We ran spin-polarised G₀W₀@HSE06 on TiVO4 (No. 20) and found that its E(lowest unoccupied d) − E_CBM (G₀W₀/HSE06) is 0.00 eV.
When tenorite (CuO) is calculated with spin-polarised G₀W₀@HSE06, the E(lowest unoccupied d) − E_CBM (G₀W₀/HSE06) is 0.00 eV.
When In2V2O7 (No. 227) (start: HSE06) is calculated with spin-polarised G₀W₀@HSE06, the E(lowest unoccupied d) − E_CBM (G₀W₀/HSE06) is 0.27 eV.
We ran spin-polarised G₀W₀@HSE06 on Cu(AsF6)F (No. 74) and found that its E(lowest unoccupied d) − E_CBM (G₀W₀/HSE06) is 0.00 eV.
We ran spin-polarised G₀W₀@HSE06 on MnSnF6 (R-3) (start: HSE06) and found that its E(lowest unoccupied d) − E_CBM (G₀W₀/HSE06) is 4.21 eV.
We ran spin-polarised G₀W₀@HSE06 on NiAsO3 (R3) (start: HSE06) and found that its E(lowest unoccupied d) − E_CBM (G₀W₀/HSE06) is 0.54 eV.
When VO2(M1) is calculated with spin-polarised G₀W₀@HSE06, the E(lowest unoccupied d) − E_CBM (G₀W₀/HSE06) is 0.00 eV.
When Li2VF5 (No. 15) is calculated with spin-polarised G₀W₀@HSE06, the E(lowest unoccupied d) − E_CBM (G₀W₀/HSE06) is 0.00 eV.
When SrV2O5 (No. 59) is calculated with spin-polarised G₀W₀@HSE06, the E(lowest unoccupied d) − E_CBM (G₀W₀/HSE06) is 0.00 eV.